Simulation summary

With r2SCAN, we obtain for an O atom (bonded to 1 In, 2 Ga and 1 Zn; 2.86 Å from the defect) at an O vacancy (charge +2; the missing O was bonded to 2 Ga and 1 Zn; nearest metals Zn at 2.2 Å, Ga at 2.3 Å, Ga at 2.6 Å, Zn at 3.3 Å and Zn at 3.5 Å) in amorphous In-Ga-Zn oxide (In:Ga:Zn = 1:2:1) (remark: not checked against measurements; a learned potential made the glass; without the cell's charged background, about 0.2 eV higher per unit of positive charge; with the core hole its sign may differ) an initial-state ΔBE(O 1s) vs. the O mean in the defect-free film of 0.75 eV and an O 1s binding energy shift in the initial-state approximation, relative to the same atom without the defect of 0.14 eV.
Calculations on an O atom (bonded to 1 In and 2 Zn; to 2 In and 2 Zn without the defect; 3.48 Å from the defect) at an O vacancy (charge 0; the missing O was bonded to 2 In and 1 Zn; nearest metals In at 1.8 Å, Zn at 2.2 Å, In at 2.5 Å, Ga at 3.3 Å and In at 3.6 Å) in low-density a-InGaZnO4 (ρ = 4.75 g/cm³) with r2SCAN (remark: not checked against measurements; a learned potential made the glass; includes a lasting rearrangement of the glass; with the core hole its sign may differ) yield an initial-state ΔBE(O 1s) vs. the O mean in the defect-free film of -0.56 eV and an O 1s binding energy shift in the initial-state approximation, relative to the same atom without the defect of -0.55 eV.
Calculations on an O atom (bonded to 1 In, 1 Ga and 2 Zn; to 1 Ga and 2 Zn without the defect; 3.34 Å from the defect) at interstitial H (charge -1; as a hydroxyl; nearest metals Zn at 2.2 Å, In at 2.5 Å, In at 2.6 Å, Ga at 2.7 Å and Zn at 2.7 Å) in amorphous In-Ga-Zn-O (In:Ga:Zn = 2:2:1) with r2SCAN (remark: not checked against measurements; a learned potential made the glass; metals trap two of the electrons, and in HSE06 such forms are almost never as stable as charge +1; includes a lasting rearrangement of the glass; without the cell's charged background, about 0.2 eV higher per unit of positive charge; with the core hole its sign may differ) yield an initial-state ΔBE(O 1s) vs. the O mean in the defect-free film of 0.18 eV and an O 1s binding energy shift in the initial-state approximation, relative to the same atom without the defect of 0.26 eV.
Calculations on an O atom (bonded to 1 Ga and 2 Zn; 3.86 Å from the defect) at interstitial H (charge +1; as a hydroxyl; nearest metals Zn at 2.4 Å, Zn at 2.4 Å, Zn at 2.6 Å, Zn at 2.8 Å and Zn at 2.8 Å) in amorphous gallium-zinc oxide (1:5 Ga:Zn) with r2SCAN (remark: not checked against measurements; a learned potential made the glass; includes a lasting rearrangement of the glass; without the cell's charged background, about 0.2 eV higher per unit of positive charge; with the core hole its sign may differ) yield an initial-state ΔBE(O 1s) vs. the O mean in the defect-free film of -0.19 eV and an O 1s binding energy shift in the initial-state approximation, relative to the same atom without the defect of -0.05 eV.
With r2SCAN, we obtain for an O atom (bonded to 4 Ga; 3.43 Å from the defect) at an O vacancy holding one H (charge +1; as H on metal; the missing O was bonded to 3 Ga; nearest metals Ga at 1.8 Å, Ga at 2.0 Å, Ga at 2.3 Å, Zn at 3.2 Å and Ga at 3.3 Å) in amorphous gallium-zinc oxide (2:1 Ga:Zn) (remark: not checked against measurements; a learned potential made the glass; without the cell's charged background, about 0.2 eV higher per unit of positive charge; with the core hole its sign may differ) an initial-state ΔBE(O 1s) vs. the O mean in the defect-free film of 0.78 eV and an O 1s binding energy shift in the initial-state approximation, relative to the same atom without the defect of 0.29 eV.
Calculations on an O atom (bonded to 1 In, 1 Ga and 1 Zn; 3.36 Å from the defect) at an O vacancy (charge 0; the missing O was bonded to 1 Ga and 2 Zn; nearest metals Ga at 1.6 Å, Zn at 1.6 Å, Zn at 2.8 Å, Zn at 3.0 Å and Zn at 3.3 Å) in amorphous In-Ga-Zn oxide (In:Ga:Zn = 2:1:1) with r2SCAN (remark: not checked against measurements; a learned potential made the glass; with the core hole its sign may differ) yield an initial-state ΔBE(O 1s) vs. the O mean in the defect-free film of -0.30 eV and an O 1s binding energy shift in the initial-state approximation, relative to the same atom without the defect of -0.04 eV.
With r2SCAN, we obtain for an O atom (bonded to 3 In and 1 Ga; 3.78 Å from the defect) at interstitial H (charge -1; as H on metal; nearest metals Zn at 1.8 Å, In at 1.8 Å, Ga at 2.3 Å, Zn at 2.6 Å and In at 3.5 Å) in amorphous In-Ga-Zn oxide (In:Ga:Zn = 3:1:2) (remark: not checked against measurements; a learned potential made the glass; usually not the lowest form at this charge; without the cell's charged background, about 0.2 eV higher per unit of positive charge; with the core hole its sign may differ) an initial-state ΔBE(O 1s) vs. the O mean in the defect-free film of 0.02 eV and an O 1s binding energy shift in the initial-state approximation, relative to the same atom without the defect of 0.03 eV.
With r2SCAN, we obtain for an O atom (bonded to 4 In; 2.95 Å from the defect) at interstitial H (charge -1; as a hydroxyl; nearest metals In at 2.6 Å, In at 2.7 Å, In at 3.0 Å, In at 3.1 Å and In at 3.2 Å) in amorphous In2O3 (remark: not checked against measurements; a learned potential made the glass; it may ionize in a larger cell; metals trap two of the electrons, and in HSE06 such forms are almost never as stable as charge +1; includes a lasting rearrangement of the glass; without the cell's charged background, about 0.2 eV higher per unit of positive charge; with the core hole its sign may differ) an initial-state ΔBE(O 1s) vs. the O mean in the defect-free film of 0.41 eV and an O 1s binding energy shift in the initial-state approximation, relative to the same atom without the defect of -0.38 eV.
With r2SCAN, we obtain for an O atom (bonded to 2 Ga and 1 Zn; 2.94 Å from the defect) at an O vacancy (charge 0; the missing O was bonded to 3 Ga; nearest metals Ga at 1.4 Å, Ga at 1.7 Å, Ga at 2.1 Å, Ga at 3.5 Å and Ga at 3.5 Å) in amorphous In-Ga-Zn-O (In:Ga:Zn = 1:3:2) (remark: not checked against measurements; a learned potential made the glass; with the core hole its sign may differ) an initial-state ΔBE(O 1s) vs. the O mean in the defect-free film of -0.39 eV and an O 1s binding energy shift in the initial-state approximation, relative to the same atom without the defect of -0.13 eV.
Calculations on an O atom (bonded to 3 In and 1 Zn; 2.57 Å from the defect) at an O vacancy holding one H (charge -1; as H on metal; the missing O was bonded to 4 In; nearest metals Ga at 1.7 Å, In at 1.7 Å, In at 1.8 Å, In at 3.2 Å and Zn at 3.6 Å) in amorphous In-Ga-Zn-O (In:Ga:Zn = 4:1:1) with r2SCAN (remark: not checked against measurements; a learned potential made the glass; it may ionize in a larger cell; metals trap two of the electrons, and in HSE06 such forms are almost never as stable as charge +1; without the cell's charged background, about 0.2 eV higher per unit of positive charge; with the core hole its sign may differ) yield an initial-state ΔBE(O 1s) vs. the O mean in the defect-free film of 0.03 eV and an O 1s binding energy shift in the initial-state approximation, relative to the same atom without the defect of -0.10 eV.
With r2SCAN, we obtain for an O atom (bonded to 2 Ga and 2 Zn; 3.75 Å from the defect) at interstitial H (charge -1; as a hydroxyl; nearest metals In at 2.6 Å, In at 2.7 Å, In at 2.8 Å, In at 2.8 Å and Zn at 3.1 Å) in amorphous In-Ga-Zn-O (In:Ga:Zn = 4:2:3) (remark: not checked against measurements; a learned potential made the glass; it may ionize in a larger cell; metals trap two of the electrons, and in HSE06 such forms are almost never as stable as charge +1; includes a lasting rearrangement of the glass; without the cell's charged background, about 0.2 eV higher per unit of positive charge; with the core hole its sign may differ) an initial-state ΔBE(O 1s) vs. the O mean in the defect-free film of 0.54 eV and an O 1s binding energy shift in the initial-state approximation, relative to the same atom without the defect of -0.10 eV.
With r2SCAN, we obtain for an O atom (bonded to 3 In and 1 Ga; to 2 In and 1 Ga without the defect; 3.46 Å from the defect) at interstitial H (charge -1; as H on metal; nearest metals In at 1.8 Å, In at 2.0 Å, Ga at 3.3 Å, Ga at 3.4 Å and Ga at 3.5 Å) in amorphous In-Ga oxide (In:Ga = 3:1) (remark: not checked against measurements; a learned potential made the glass; usually not the lowest form at this charge; includes a lasting rearrangement of the glass; without the cell's charged background, about 0.2 eV higher per unit of positive charge; with the core hole its sign may differ) an initial-state ΔBE(O 1s) vs. the O mean in the defect-free film of 0.18 eV and an O 1s binding energy shift in the initial-state approximation, relative to the same atom without the defect of 0.34 eV.
Calculations on an O atom (bonded to 2 In and 1 Ga; 2.29 Å from the defect) at interstitial H (charge -1; as a hydroxyl; nearest metals In at 2.6 Å, In at 2.7 Å, In at 2.7 Å, Zn at 2.8 Å and Ga at 2.9 Å) in amorphous In-Ga-Zn-O (In:Ga:Zn = 5:1:6) with r2SCAN (remark: not checked against measurements; a learned potential made the glass; metals trap two of the electrons, and in HSE06 such forms are almost never as stable as charge +1; includes a lasting rearrangement of the glass; without the cell's charged background, about 0.2 eV higher per unit of positive charge; with the core hole its sign may differ) yield an initial-state ΔBE(O 1s) vs. the O mean in the defect-free film of -0.18 eV and an O 1s binding energy shift in the initial-state approximation, relative to the same atom without the defect of -0.01 eV.
With r2SCAN, we obtain for an O atom (neighbours Zn at 1.94 Å (which has 4 O), Zn at 2.07 Å (4 O), Zn at 2.10 Å (4 O), In at 2.18 Å (4 O); 1.91 Å from the defect) at an O vacancy holding one H (charge -1; as H on metal; the missing O was bonded to 4 Zn; nearest metals Zn at 1.9 Å, Zn at 2.1 Å, Zn at 2.1 Å, Zn at 2.8 Å and Zn at 3.0 Å) in amorphous In-Ga-Zn oxide (In:Ga:Zn = 1:1:4) (remark: not checked against measurements; a learned potential made the glass; it may ionize in a larger cell; metals trap two of the electrons, and in HSE06 such forms are almost never as stable as charge +1; without the cell's charged background, about 0.2 eV higher per unit of positive charge; with the core hole its sign may differ) an initial-state ΔBE(O 1s) vs. the O mean in the defect-free film of -0.44 eV and an O 1s binding energy shift in the initial-state approximation, relative to the same atom without the defect of -0.77 eV.
Calculations on an O atom (bonded to 2 In and 1 Ga; 2.68 Å from the defect) at an O vacancy holding one H (charge +1; as H on metal; the missing O was bonded to 3 In and 1 Ga; nearest metals Ga at 1.8 Å, In at 2.2 Å, In at 2.3 Å, In at 2.3 Å and In at 3.4 Å) in amorphous In-Ga-Zn-O (In:Ga:Zn = 5:1:3) with r2SCAN (remark: not checked against measurements; a learned potential made the glass; without the cell's charged background, about 0.2 eV higher per unit of positive charge; with the core hole its sign may differ) yield an initial-state ΔBE(O 1s) vs. the O mean in the defect-free film of -0.33 eV and an O 1s binding energy shift in the initial-state approximation, relative to the same atom without the defect of -0.04 eV.
With r2SCAN, we obtain for an O atom (bonded to 1 In and 2 Zn; 3.06 Å from the defect) at interstitial H (charge -1; as H on metal; nearest metals In at 1.8 Å, Zn at 1.8 Å, In at 3.0 Å, Zn at 3.1 Å and Zn at 3.2 Å) in amorphous In-Ga-Zn-O (In:Ga:Zn = 2:1:2) (remark: not checked against measurements; a learned potential made the glass; usually not the lowest form at this charge; without the cell's charged background, about 0.2 eV higher per unit of positive charge; with the core hole its sign may differ) an initial-state ΔBE(O 1s) vs. the O mean in the defect-free film of -0.57 eV and an O 1s binding energy shift in the initial-state approximation, relative to the same atom without the defect of 0.19 eV.
With r2SCAN, we obtain for an O atom (bonded to 3 In and 1 Zn; 3.20 Å from the defect) at an O vacancy holding one H (charge -1; as H on metal; the missing O was bonded to 3 In; nearest metals In at 1.5 Å, In at 2.1 Å, In at 2.4 Å, Zn at 2.4 Å and In at 3.6 Å) in amorphous indium-zinc oxide (2:1 In:Zn) (remark: not checked against measurements; a learned potential made the glass; it may ionize in a larger cell; metals trap two of the electrons, and in HSE06 such forms are almost never as stable as charge +1; includes a lasting rearrangement of the glass; without the cell's charged background, about 0.2 eV higher per unit of positive charge; with the core hole its sign may differ) an initial-state ΔBE(O 1s) vs. the O mean in the defect-free film of -0.01 eV and an O 1s binding energy shift in the initial-state approximation, relative to the same atom without the defect of 0.20 eV.
With r2SCAN, we obtain for an O atom (bonded to 3 In; 3.06 Å from the defect) at an O vacancy (charge +2; the missing O was bonded to 1 In and 2 Zn; nearest metals In at 2.4 Å, Zn at 2.4 Å, Zn at 2.7 Å, In at 3.6 Å and In at 3.7 Å) in amorphous In-Zn oxide (In:Zn = 5:1) (remark: not checked against measurements; a learned potential made the glass; without the cell's charged background, about 0.2 eV higher per unit of positive charge; with the core hole its sign may differ) an initial-state ΔBE(O 1s) vs. the O mean in the defect-free film of 0.44 eV and an O 1s binding energy shift in the initial-state approximation, relative to the same atom without the defect of 0.55 eV.
With r2SCAN, we obtain for an O atom (bonded to 2 In and 2 Zn; 3.80 Å from the defect) at interstitial H (charge -1; as H on metal; nearest metals In at 1.8 Å, In at 1.9 Å, Zn at 2.2 Å, Zn at 2.9 Å and Zn at 3.2 Å) in amorphous In-Ga-Zn-O (In:Ga:Zn = 1:1:2) (remark: not checked against measurements; a learned potential made the glass; usually not the lowest form at this charge; includes a lasting rearrangement of the glass; without the cell's charged background, about 0.2 eV higher per unit of positive charge; with the core hole its sign may differ) an initial-state ΔBE(O 1s) vs. the O mean in the defect-free film of -0.12 eV and an O 1s binding energy shift in the initial-state approximation, relative to the same atom without the defect of 0.04 eV.
With r2SCAN, we obtain for an O atom (bonded to 4 In; 3.35 Å from the defect) at an O vacancy holding one H (charge +1; as H on metal; the missing O was bonded to 3 In; nearest metals In at 2.1 Å, In at 2.2 Å, In at 2.3 Å, In at 3.5 Å and In at 3.8 Å) in amorphous In-Ga-Zn-O (In:Ga:Zn = 10:1:1) (remark: not checked against measurements; a learned potential made the glass; without the cell's charged background, about 0.2 eV higher per unit of positive charge; with the core hole its sign may differ) an initial-state ΔBE(O 1s) vs. the O mean in the defect-free film of -0.07 eV and an O 1s binding energy shift in the initial-state approximation, relative to the same atom without the defect of 0.22 eV.
With r2SCAN, we obtain for an O atom (bonded to 1 In and 4 Zn; to 1 In and 3 Zn without the defect; 3.38 Å from the defect) at an O vacancy holding one H (charge -1; as H on metal; the missing O was bonded to 1 In and 3 Zn; nearest metals Zn at 1.9 Å, Zn at 2.0 Å, Zn at 2.1 Å, In at 2.1 Å and Zn at 3.0 Å) in amorphous indium-zinc oxide (1:3 In:Zn) (remark: not checked against measurements; a learned potential made the glass; it may ionize in a larger cell; metals trap two of the electrons, and in HSE06 such forms are almost never as stable as charge +1; without the cell's charged background, about 0.2 eV higher per unit of positive charge; with the core hole its sign may differ) an initial-state ΔBE(O 1s) vs. the O mean in the defect-free film of 0.45 eV and an O 1s binding energy shift in the initial-state approximation, relative to the same atom without the defect of 0.27 eV.
Calculations on an O atom (bonded to 1 In, 1 Ga and 1 Zn; to 1 In, 1 Ga and 2 Zn without the defect; 3.54 Å from the defect) at an O vacancy (charge 0; the missing O was bonded to 4 Zn; nearest metals Zn at 1.6 Å, Zn at 1.7 Å, Zn at 1.8 Å, Zn at 1.9 Å and Zn at 2.7 Å) in amorphous In-Ga-Zn-O (In:Ga:Zn = 1:3:6) with r2SCAN (remark: not checked against measurements; a learned potential made the glass; with the core hole its sign may differ) yield an initial-state ΔBE(O 1s) vs. the O mean in the defect-free film of -0.15 eV and an O 1s binding energy shift in the initial-state approximation, relative to the same atom without the defect of -0.08 eV.
With r2SCAN, we obtain for an O atom (bonded to 1 In, 1 Ga and 1 Zn; 3.06 Å from the defect) at an O vacancy (charge +2; the missing O was bonded to 3 Ga; nearest metals Ga at 2.0 Å, Ga at 2.1 Å, Ga at 2.2 Å, Ga at 2.9 Å and Ga at 3.5 Å) in amorphous In-Ga-Zn-O (In:Ga:Zn = 1:4:1) (remark: not checked against measurements; a learned potential made the glass; includes a lasting rearrangement of the glass; without the cell's charged background, about 0.2 eV higher per unit of positive charge; with the core hole its sign may differ) an initial-state ΔBE(O 1s) vs. the O mean in the defect-free film of -0.03 eV and an O 1s binding energy shift in the initial-state approximation, relative to the same atom without the defect of 0.18 eV.
Calculations on an O atom (of a hydroxyl; neighbours In at 2.15 Å (which has 6 O), In at 2.19 Å (5 O), Zn at 2.42 Å (5 O); H at 0.985 Å; 0.98 Å from the defect) at interstitial H (charge +1; as a hydroxyl; nearest metals In at 2.4 Å, In at 2.6 Å, Ga at 2.6 Å, Ga at 2.6 Å and Zn at 2.7 Å) in amorphous In-Ga-Zn-O (In:Ga:Zn = 3:2:1) with r2SCAN (remark: not checked against measurements; a learned potential made the glass; without the cell's charged background, about 0.2 eV higher per unit of positive charge; with the core hole its sign may differ) yield an initial-state ΔBE(O 1s) vs. the O mean in the defect-free film of 0.54 eV and an O 1s binding energy shift in the initial-state approximation, relative to the same atom without the defect of 0.82 eV.